Formula & Method & Distance to the nearest Si atom (at its lowest site) [Å] & Height above the clean surface's outermost atom (at its lowest site) [Å] & Bader charge (at its lowest site) [e] & Magnitude of its Hirshfeld spin moment (at its lowest site) [μB] \\
\hline
single Sn adatom on bare CoSi2(111), ending in a Si-Co-Si trilayer & r²SCAN+rVV10 & 2.80 & 1.62 & 0.50 & 0.00 \\